HSE06 hybrid DFT gives Se replacing O (SeO) (site 1 of 5) in BaMgTe2O7 (space group Ama2, #40) (1 of 28 replaced) a calculated max. energy gap near EF of 3.218 eV and a calculated E_gap (HOMO-LUMO) of 3.218 eV. HSE06 hybrid DFT gives V11Fe (space group Immm, #71) a calculated band-gap energy of 0.00 eV. r²SCAN+SOC gives La4Y4Sc (space group I4/mmm, #139) a calculated band-gap energy of 0.00 eV. HSE06 hybrid DFT gives a thin film exposing the (11-20) face of HgSnBi2 (thickness ≈ 9 Å, indexed as {110} in the underlying cubic cell, Mg substituted for the outermost Hg) (remark: doubtful) a mean density of states in a window of roughly ±0.2 eV centred on EF of 0.460 states/eV per atom. GGA-PBEsol gives a neutral Al-on-W antisite in W2Al5 (space group P4/mbm) (42-atom cell, W-rich) (remark: doubtful) a formation energy of 0.12 eV. r2SCAN meta-GGA predicts that Co4Pt (space group I4/m, #87) has a mean density of states in a window of roughly ±0.2 eV centred on EF of 0.944 states/eV per atom, a spin polarisation near the Fermi level of -73.24 % and a maximum local spin moment of 1.933 μB. LDA+U gives Co replacing Hg (CoHg) in zinc blende HgSe (space group F-43m, #216) (with 12.5% cobalt) a total spin magnetic moment of the cell of 2.969 μB and a maximum local spin moment of 2.457 μB. r2SCAN meta-GGA gives HfNbMnCo(110) surface (space group F-43m, #216) (film 4.3 angstroms in thickness) an electron work function of 4.14 eV.